Calculated properties

| compound | space group | case | theory | remark | result |
|---|---|---|---|---|---|
| In-Ga-O in the amorphous phase (In:Ga at. ratio 1:2) | - | Ga atom (bonded to 4 O at 1.86 to 1.91 Å), defect-free, quenched sample 7 | r2SCAN with semicore states | such values missed their lab check; a learned potential made the glass; the sign means little, as η is near 1 | gallium-71 quadrupolar coupling C_Q 17.7 MHz |
| alpha-cristobalite SiO<sub>2</sub> (101) surface carrying 4.9 × 10¹⁴ single silanols/cm² | - | band of the Hf-O stretch of OH bonded to Hf and O (mixed with the skeletal bend at O bonded to Hf and O; one mode per cell) at the reacting site after the step O-HfCl3* + H2O2 → O-HfCl2(OOH)* + HCl (earlier: HfCl4 binds at O-H and loses Cl as HCl), 1.6 nm² cell | DFT-PBEsol | such values missed their lab check in r2SCAN+rVV10; the product may have lower forms; less sure, as it couples to atoms that were held | harmonic vibrational frequency 315 cm^-1 |
| near-interface H_i at the In<sub>0.5</sub>Ga<sub>0.5</sub>As(110)/Al<sub>2</sub>O<sub>3</sub> interface | - | 0.1 Å into the In0.5Ga0.5As from interface 2, the lower (110) face of In0.5Ga0.5As against Al2O3, bonded to 1 As at charge +1, bonded to 1 Ga at charge -1 | TASK | one site in one model; its depth differs with its charge; the same calculation in HSE06 missed its lab check | E<sub>t</sub> − E<sub>v</sub> (+1/-1), In<sub>0.5</sub>Ga<sub>0.5</sub>As 0.51 eV |
| antipolar Pbca Hf<sub>0.5</sub>Zr<sub>0.5</sub>O<sub>2</sub> co-doped with 6.25% Al on the cation sublattice and 3.12% Cl on the anion sublattice | - | stress-free, one quasi-random Hf15Zr15Al2O62Cl2 cell | r2SCAN+rVV10 | - | effective coordination number (ECN) of Al 4.2; mean Al bond length 1.857 Å; effective coordination number (ECN) of Hf 6.6; mean Hf bond length 2.132 Å; effective coordination number (ECN) of Zr 6.6; mean Zr bond length 2.148 Å |
| Si | Fd-3m, #227 | He interstitial at the 90° Shockley partial dislocation, Burgers vector 1/6⟨112⟩, line along ⟨110⟩, glide plane (111), core structure: glide set, with the single-period reconstruction, one defect per 15.4 Å of line | HSE06 on r2SCAN geometries | the same calculation in r2SCAN missed its lab check; the clean core has a lower form, which was corrected for | binding energy to the dislocation in charge state 0 (positive = attractive) 0.38 eV |
| In-Zn-O in the amorphous phase (In:Zn at. ratio 2:1) | - | metal with a share of the trapped electrons at interstitial H (charge -1; with two electrons trapped on metals) | HSE06 on r2SCAN geometries | such values missed their lab check; a learned potential made the glass; most sites may ionize in a larger cell; some sites aren't minima in HSE06; some sites include a lasting rearrangement of the glass; most sites are probably less stable than at charge +1 | mean absolute ⁶⁷Zn quadrupolar coupling constant C_Q over 6 sites where that atom is Zn 22.3 MHz; 6-site minimum of the magnitude of C_Q = eQV_zz/h for Zn-67 where the atom in question is Zn 14.9 MHz; maximum absolute nuclear quadrupole coupling constant C_Q of zinc-67 among 6 sites where that atom is zinc 31.7 MHz; standard deviation (1σ) of the magnitude of the ⁶⁷Zn quadrupolar coupling constant C_Q over 6 Zn sites 6.9 MHz |
| (110) surface of molybdenum with a 2×1 superstructure of oxygen in threefold hollows at half-monolayer coverage | - | C atom (in C6H14N; bonded to 3 H and C; one of 4 alike) of the adsorbed product of the step SiH3(NiPr2) → SiH3* + NiPr2*, coverage 0.89 per nm² | r2SCAN ΔSCF on r2SCAN+rVV10 geometries | not checked against measurements; the product may have lower forms | E<sub>B</sub>(C 1s) + Φ(adsorbate-free surface) − E<sub>B</sub>(C 1s, C bonded to 3 H and C in SiH<sub>3</sub>(NiPr<sub>2</sub>) gas) -0.96 eV; initial-state contribution to the C 1s core-level shift relative to C bonded to 3 H and C in gas-phase SiH<sub>3</sub>(NiPr<sub>2</sub>) (work function of the adsorbate-free surface added) 0.82 eV; core-hole relaxation part of the work-function-corrected ΔE<sub>B</sub>(C 1s) w.r.t. C attached to 3 H and C in gas-phase SiH<sub>3</sub>(NiPr<sub>2</sub>) (adsorbate-free surface's φ added) -1.78 eV |
| I adatom on Ir(111) precovered with 4.8 I atoms per nm² | - | 1.03 nm² cell | rev-vdW-DF2 | - | net QTAIM charge on the adsorbate -0.06 e; change in surface work function after adsorption 0.18 eV; harmonic ν<sub>max</sub> of the adsorbate 120 cm^-1 |
| amorphous InGaZnO_x (In/Ga/Zn molar ratio 3/2/1) | - | O atom (neighbours Ga at 2.07 Å (which has 5 O), In at 2.13 Å (6 O), In at 2.16 Å (6 O), In at 2.27 Å (6 O)), defect-free, quenched sample 7, 1 eV broadening, energy scale calibrated to ZnO's measured peak | r2SCAN with a full core hole | such values missed their lab check; a learned potential made the glass | leading-edge position of the O K-edge XAS at σ<sub>abs</sub> = 0.25 Mb 531.87 eV; center of gravity of the O K-edge absorption from 528 to 548 eV 538.46 eV; E<sub>peak</sub> (O K-edge XAS, peak 1 of 2) 533.9 eV; energy of the 2nd of 2 maxima in the oxygen K-edge X-ray absorption spectrum 538.3 eV |
| gaseous [InBr3]2 | - | name: indium tribromide dimer | G0W0@ωB97X-D3(BJ)//ωB97X-D3(BJ) | - | E<sub>B</sub> of occupied level 1 (numbered from the HOMO, degenerate levels grouped) 11.0 eV |
| SiO<sub>2</sub>/Si<sub>0.75</sub>Ge<sub>0.25</sub>(001) stack with the Si<sub>0.75</sub>Ge<sub>0.25</sub> coherently strained to silicon | - | O atom (bonded to 2 Si at 1.65 Å with an angle of 125°; 2.5 Å from the defect's centre; 1.4 Å into the Si0.75Ge0.25 from the interface) at interstitial H (charge 0; spin moment 1 μB; 0.6 Å into the amorphous SiO2 from the interface) in a stack | PBEsol ΔSCF on HSE06 geometries | atoms' shifts narrowly missed their lab check; one small model of the interface; the alloy is an ordered stand-in; the mean of any spin-split line; includes a wider rearrangement of the stack | O 1s core-level shift relative to the same atom in the defect-free structure 0.29 eV |
| amorphous InGaZnO_x (In/Ga/Zn molar ratio 2/1/1) | - | O atom (bonded to 3 In; 3.44 Å from the defect) at an O vacancy (charge +2; the missing O was bonded to 2 In and 1 Ga; nearest metals In at 2.0 Å, In at 2.3 Å, Ga at 2.5 Å, In at 3.1 Å and In at 3.4 Å) | DFT (r2SCAN) | not checked against measurements; a learned potential made the glass; includes a lasting rearrangement of the glass; without the cell's charged background, about 0.2 eV higher per unit of positive charge; with the core hole its sign may differ | initial-state oxygen 1s core-electron binding energy minus its mean value in the film without defects -0.59 eV; initial-state oxygen 1s core-electron binding energy minus that of the same atom without the defect -0.15 eV |
| hydroxyl-covered m-HfO<sub>2</sub>(-111) with terminal OH at 2.3/nm², bridging OH at 2.3/nm² and H<sub>2</sub>O at 2.3/nm² | - | surface O atom (bonded to H and Hf, and to Mo of the adsorbate; accepting an H bond from O; 0.3 Å below the adsorbate-free surface's top heavy atom) beside intact adsorbed MoF6, coverage 0.76 per nm² | PBEsol ΔSCF on r2SCAN+rVV10 geometries | its lab check passed, but had no case like this; a bond of the surface opens | BE(O 1s) relative to E<sub>vac</sub> of the surface prior to adsorption (single-line experimental calibration) 537.12 eV; O 1s chemical shift referenced to the substrate's own O 1s line 2.23 eV |
| single Ga adatom on clean NiSi(010) (Pnma setting with b as the shortest axis) | - | - | transition-state theory on r2SCAN+rVV10 | this method missed its lab check on barriers; probably depends on the cell's size; the thin slab distorts; the surface is metastable, as it has a lower form | single-path hopping rate in the most favourable direction at 25 °C 1600 s⁻¹; single-path hopping rate in the most favourable direction at 100 °C 110000 s⁻¹; single-path hopping rate in the most favourable direction at 250 °C 1.5e+07 s⁻¹; single-path hopping rate in the most favourable direction at 400 °C 2.2e+08 s⁻¹ |
| fluorinated wurtzite ZnO(10-10) (F coverage 11.9 nm⁻²) | - | Cl atom (in Cl4Ta; bonded to Ta; one of 2 alike) of reacted TaCl5 (split into Cl4Ta (on F, O and Zn) and Cl (on Zn)), coverage 0.75 per nm² | PBEsol ΔSCF on r2SCAN+rVV10 geometries | its lab check passed, but had no case like this; the surface is metastable, as it has a lower form; other products may be lower | BE(Cl 2p3/2) relative to E<sub>vac</sub> of the surface prior to adsorption (single-line experimental calibration) 205.62 eV |
| gaseous ScEtCl2 | - | name: dichloro(ethyl)scandium | G0W0@ωB97X-D3(BJ)//ωB97X-D3(BJ) | not checked against measurements | E<sub>B</sub> of occupied level 7 (numbered from the HOMO, degenerate levels grouped) 14.1 eV; E<sub>B</sub> of occupied level 8 (numbered from the HOMO, degenerate levels grouped) 15.8 eV; E<sub>B</sub> of occupied level 9 (numbered from the HOMO, degenerate levels grouped) 16.3 eV; E<sub>B</sub> of occupied level 10 (numbered from the HOMO, degenerate levels grouped) 20.7 eV; E<sub>B</sub> of occupied level 11 (numbered from the HOMO, degenerate levels grouped) 23.8 eV; E<sub>B</sub> of occupied level 12 (numbered from the HOMO, degenerate levels grouped) 24.4 eV |